First-principles data

monoclinic Li$_{4}$Si$_{2}$Se$_{5}$S in #8 by DFT-PBEsol (remark: doubtful) → electron effective mass m* 0.52 m0